Calculated properties

Formula & Space group & Method & Average DOS within approximately ±0.4 eV of the Fermi level [states/eV per atom] \\
\hline
Ti3Ge & I4/mmm, #139 & HSE06 & 0.681 \\